First-principles data

Crystal & Space group & Theory & Remark & Formation enthalpy [eV per atom] & experiment \\
\hline
Sn$_3$GeSi$_2$ & Cm & rMS-RPBEl & doubtful: it includes the strain energy of another functional's geometry & 0.14 & - \\
Mg$_3$N$_2$ & R$\bar{3}$c & r2SCAN+D3(BJ) & - & -0.93 & Mg3N2 (Ia-3): formation enthalpy = -461.2 kJ/mol (298 K) \\
SrThBr$_6$ & Pmma & PET-OMat-S+D3(BJ) (machine-learned potential) & - & -2.18 & - \\
Sr$_3$Ta$_2$O$_8$ & R$\bar{3}$m & mBEEF & - & -3.26 & - \\